First-principles data

## NiSeO4·H2O [C2/c], absolute temperature 300 K
r2SCAN+U results
phonon thermal conductivity (κph): 4.4 W/mK
isotopically pure lattice thermal conductivity: 4.4 W/mK
κL at 100 nm grain size: 3.3 W/mK
phonon thermal diffusivity: 1.8 mm²/s
CV per unit volume: 2.45 MJ/(m³ K)
specific-heat-weighted anharmonic phonon linewidth in percent of frequency: 2.6

## MnGe2O6 [P42/mnm], at 600 K
r2SCAN+U results
phonon thermal conductivity (κph): 16 W/mK
isotopically pure lattice thermal conductivity: 16 W/mK
κL at 100 nm grain size: 11 W/mK
phonon thermal diffusivity: 4.0 mm²/s
CV per unit volume: 3.99 MJ/(m³ K)
specific-heat-weighted anharmonic phonon linewidth in percent of frequency: 2.0

## BiSeCl [Pnma], absolute temperature 300 K
r2SCAN+rVV10 results
phonon thermal conductivity (κph): 1.3 W/mK
isotopically pure lattice thermal conductivity: 1.3 W/mK
κL at 100 nm grain size: 1.1 W/mK
phonon thermal diffusivity: 0.84 mm²/s
CV per unit volume: 1.51 MJ/(m³ K)
specific-heat-weighted anharmonic phonon linewidth in percent of frequency: 4.2

## GaPt2Zr2Sb [I-42d], absolute temperature 600 K
DFT (r2SCAN) results
phonon thermal conductivity (κph): 5.9 W/mK
isotopically pure lattice thermal conductivity: 6.0 W/mK
κL at 100 nm grain size: 4.0 W/mK
phonon thermal diffusivity: 3.0 mm²/s
CV per unit volume: 1.97 MJ/(m³ K)
specific-heat-weighted anharmonic phonon linewidth in percent of frequency: 0.93

## ZnGa2S4 [P-42m], at 300 K
DFT (r2SCAN) results
lattice contribution to the thermal conductivity parallel to a: 17 W/mK
lattice thermal conductivity along the b axis: 17 W/mK
κL along c: 14 W/mK

## CoZnON [P4/nmm], absolute temperature 600 K
DFT (r2SCAN) results
phonon thermal conductivity (κph): 8.6 W/mK
isotopically pure lattice thermal conductivity: 8.7 W/mK
κL at 100 nm grain size: 5.6 W/mK
phonon thermal diffusivity: 2.6 mm²/s
CV per unit volume: 3.28 MJ/(m³ K)
specific-heat-weighted anharmonic phonon linewidth in percent of frequency: 4.9

## antifluorite Na2S [Fm-3m], at 300 K
DFT (r2SCAN) results
phonon thermal conductivity (κph): 7.0 W/mK
isotopically pure lattice thermal conductivity: 7.0 W/mK
κL at 100 nm grain size: 5.2 W/mK
phonon thermal diffusivity: 4.2 mm²/s
CV per unit volume: 1.69 MJ/(m³ K)
specific-heat-weighted anharmonic phonon linewidth in percent of frequency: 2.4

## Al2MgSe2S2 [R-3m], absolute temperature 600 K
r2SCAN+rVV10 results
phonon thermal conductivity (κph): 7.2 W/mK
isotopically pure lattice thermal conductivity: 7.4 W/mK
κL at 100 nm grain size: 5.0 W/mK
phonon thermal diffusivity: 4.0 mm²/s
CV per unit volume: 1.79 MJ/(m³ K)
specific-heat-weighted anharmonic phonon linewidth in percent of frequency: 2.4

## Zr2NiS4 [Cm], absolute temperature 600 K
DFT (r2SCAN) results
lattice contribution to the thermal conductivity parallel to a: 3.6 W/mK
lattice thermal conductivity along the b axis: 6.0 W/mK
κL along c: 4.8 W/mK

## NiCrO5P [C2/c], absolute temperature 600 K
r2SCAN+U results
phonon thermal conductivity (κph): 6.2 W/mK
isotopically pure lattice thermal conductivity: 6.3 W/mK
κL at 100 nm grain size: 4.8 W/mK
phonon thermal diffusivity: 1.8 mm²/s
CV per unit volume: 3.40 MJ/(m³ K)
specific-heat-weighted anharmonic phonon linewidth in percent of frequency: 2.7

## C6H6NO8PrS [P-1], absolute temperature 300 K
r2SCAN+rVV10 results
phonon thermal conductivity (κph): 1.9 W/mK
isotopically pure lattice thermal conductivity: 1.9 W/mK
κL at 100 nm grain size: 1.5 W/mK
phonon thermal diffusivity: 1.0 mm²/s
CV per unit volume: 1.89 MJ/(m³ K)
specific-heat-weighted anharmonic phonon linewidth in percent of frequency: 4.3

## Ti2ZnLa2O8 [P-4m2], absolute temperature 600 K
DFT (r2SCAN) results
phonon thermal conductivity (κph): 3.5 W/mK
isotopically pure lattice thermal conductivity: 3.5 W/mK
κL at 100 nm grain size: 2.8 W/mK
phonon thermal diffusivity: 1.2 mm²/s
CV per unit volume: 2.91 MJ/(m³ K)
specific-heat-weighted anharmonic phonon linewidth in percent of frequency: 6.0

## GaAl3N4 [Pmn21], at 300 K
DFT (r2SCAN) results
lattice contribution to the thermal conductivity parallel to a: 120 W/mK
lattice thermal conductivity along the b axis: 110 W/mK
κL along c: 120 W/mK

## CsHoCoSe3 [Cmcm], at 300 K
r2SCAN+rVV10 results
phonon thermal conductivity (κph): 1.7 W/mK
isotopically pure lattice thermal conductivity: 1.7 W/mK
κL at 100 nm grain size: 1.3 W/mK
phonon thermal diffusivity: 1.2 mm²/s
CV per unit volume: 1.38 MJ/(m³ K)
specific-heat-weighted anharmonic phonon linewidth in percent of frequency: 1.7

## LaAsP4 [P21/m], absolute temperature 600 K
DFT (r2SCAN) results
phonon thermal conductivity (κph): 2.1 W/mK
isotopically pure lattice thermal conductivity: 2.1 W/mK
κL at 100 nm grain size: 1.5 W/mK
phonon thermal diffusivity: 1.2 mm²/s
CV per unit volume: 1.73 MJ/(m³ K)
specific-heat-weighted anharmonic phonon linewidth in percent of frequency: 2.7

## SiS [Cmc21], absolute temperature 600 K
r2SCAN+rVV10 results
phonon thermal conductivity (κph): 5.6 W/mK
isotopically pure lattice thermal conductivity: 5.6 W/mK
κL at 100 nm grain size: 4.8 W/mK
phonon thermal diffusivity: 3.1 mm²/s
CV per unit volume: 1.77 MJ/(m³ K)
specific-heat-weighted anharmonic phonon linewidth in percent of frequency: 4.6